Simulation summary

formula; symmetry; case; method; remark; result; observed
tantalum(IV) carbide; Cmcm; in the TaB lattice; r²SCAN; -; "electronic density of states near the Fermi level (within about 0.2 eV) 0.478 states/eV per atom; mean carrier speed at the Fermi energy 6.529 10⁵ m/s"; -
Li4CuBr5; R3m; ε_[11-20] = -1%, uniaxial; AM05; -; harmonic mean of the directional hole effective masses 1.323 m₀; -
NaHTe; P21/m; -; GGA-PBEsol; -; cell volume per atom 23 Å³/atom; -
KTlZn2P2; P-3m1; -; optB88-vdW; -; harmonic mean of the directional hole effective masses 0.181 m₀; -
MgTl2CdF6; P4/mmm; pressure: 12 GPa; DFT-LDA; -; harmonic mean of the directional hole effective masses 0.816 m₀; -
La3Pd4Ga4; Immm; -; PET-OMAD-S (machine-learned potential); doubtful: it relaxed to a cell whose proportions differ from the given one's by over 8%; cell volume per atom 21 Å³/atom; -
Co4CuPt3; Cm; -; MACE-MPA-0 (machine-learned potential); -; "Hill shear modulus 71.06 GPa; Hill-averaged Young's modulus 191.5 GPa; ν (Hill average) 0.347; aggregate compressional wave velocity V_P 4.655 km/s; polycrystalline transverse sound velocity 2.252 km/s; elastic-constant Debye temperature T_D 319.6 K"; -
MgHgTe2; C2/c; -; GGA-PBEsol; -; "lattice constant a 7.537 Å; cell length b 4.636 Å; lattice parameter c 13.99 Å; density 6.609 g/cm³; mean nearest-neighbour distance 2.718 Å; angle between the a and c axes of the conventional cell 99.36 degrees"; -
Ge3SSe5; P31m; -; rev-vdW-DF2; -; "Hill shear modulus 17.17 GPa; Hill-averaged Young's modulus 44.29 GPa; elastic stiffness constant C11 108.3 GPa; elastic stiffness constant C12 40.27 GPa; elastic stiffness constant C13 19.75 GPa; elastic stiffness constant C33 26.33 GPa"; -
SiCl2F3I; Cmce; -; HSE06+D3; doubtful: it relaxed to a cell whose proportions differ from the given one's by over 8%; CBM effective mass 1.50 m₀; -
Ba3Cu6SiGe2; C2/m; C2/m atomic arrangement with 56% mixed pairs; PET-OMAD-S (machine-learned potential); -; E_form -0.3 eV/atom; -
WTa3Te8; P-6m2; pressure: 2 GPa; r²SCAN+rVV10; -; cell volume per atom 26 Å³/atom; -
MgHgSe2; Cm; -; HSE; -; cell volume per atom 28 Å³/atom; -
TiRh4Zn2Ge; P4/mmm; -; AM05; doubtful: it includes the strain energy of another functional's geometry; E_form -0.7 eV/atom; -
Rb2TeO2F4; I4/m; -2.25% uniaxial deformation along [100], cell otherwise fixed; GGA-PBEsol; -; "median optical transition energy 11.06 eV; E_strain 1.285 meV per atom; tension-positive uniaxial stress -0.535 GPa"; -
Sr2RuFeO6; C2/m; ε_[100] = -1%, uniaxial; HSE; -; cell volume per atom 12 Å³/atom; -
Ni5Cu3; R-3m; -; DFT-LDA; doubtful: it includes the strain energy of another functional's geometry; E_form 0.0 eV/atom; -
SnSiO4; P312; +3% biaxial strain parallel to (0001); r²SCAN; -; strain perpendicular to the (0001) plane -1.724 %; -
V2MoTe6; C2/m; -; r²SCAN+D3(BJ); -; cell volume per atom 25 Å³/atom; -
K2SnF6; Fm-3m; -; r²SCAN; -; E_form -2.9 eV/atom; -
Sn4PbZnSe6; C2/m; -; r²SCAN; -; CBM effective mass 0.23 m₀; -
B2 RuGa; Pm-3m; +0.75% biaxial strain parallel to (001); GGA-PBEsol; without LO-TO splitting; highest Γ-point phonon frequency 220 1/cm; -
Ni3Fe; Pmmn; biaxially strained by -3% in the (001) plane, cell otherwise fixed; GGA-PBEsol; -; "spin polarization ratio near the Fermi energy -57.41 %; maximum atom-resolved spin moment 2.614 μB; E_strain 33.61 meV per atom; direction-averaged in-plane stress σ_ip (positive for tension) -18.70 GPa"; unstrained Ni3Fe (Cu3Au type, Pm-3m): ordered moment 2.99 μB (for Fe, ordered state)
Ti7FeN2; Fm-3m; -; MACE-MPA-0 (machine-learned potential); not the ground state; E_form -0.7 eV/atom; -
CZSiS; Ama2; -; MACE-MPA-0 (machine-learned potential); without LO-TO splitting; highest Γ-point phonon frequency 488 1/cm; -
C4H12F4O2Se2Pb2; P-1; pressure: 4.5 GPa; HSE; -; theoretical band gap 5.1 eV; -
RhSbS; Pmn21; ε_[100] = +0.75%, uniaxial; HSE; -; theoretical direct gap E_g,dir 1.583 eV; -
VNbO4; Cmm2; 120° spin spiral; LDA+U; -; "electronic density of states near the Fermi level (within about 0.4 eV) 0.226 states/eV per atom; maximum atom-resolved spin moment 1.754 μB; E − E(FM start) -125.6 meV per V atom"; -
CoCu3; Pm-3m; tetrahedral magnetic structure; r²SCAN; -; "electronic density of states near the Fermi level (within about 0.4 eV) 0.476 states/eV per atom; maximum atom-resolved spin moment 1.866 μB"; -
MgCd3SeTe3; P3m1; -; r²SCAN; -; "threshold energy for strong absorption (10 per micrometer) 2.752 eV; optical reflectivity at a wavelength of 589 nm 23.17 %; 589 nm refractive index 2.846; extinction coefficient at 589 nm 0.156; 193 nm refractive index 1.723; extinction coefficient at 193 nm 2.004"; -
half-Heusler TiNiGe; -; ε_[111] = +2.4%, uniaxial; DFT-LDA; -; CBM effective mass 0.88 m₀; -
C4H4O2; P-1; pressure: 4 GPa; GLLB-SC; -; harmonic mean of the directional hole effective masses 2.653 m₀; -